DFT results

At the HSE level, the nitrogen-calcium pair (NO–CaZr) in monoclinic ZrO2 in P2_1/c (charge +2, spin 1/2, on the O site with 3 Zr at a mean 2.09 Å, about C1 symmetry, nucleus: Zr with 7 O at 2.03 to 2.27 Å and 1 N at 2.58 Å, 2.58 Å from the atom with the most spin) shows an e²qQ/h (⁹¹Zr) of 37.2 MHz, an asymmetry parameter η of 0.72, a Voronoi spin population of the atom of 0.002 electrons, a l = 0 projected spin population in the atom's PAW sphere of 0.001 electrons and a Nd↑ − Nd↓ in the atom's PAW sphere of -0.001 electrons.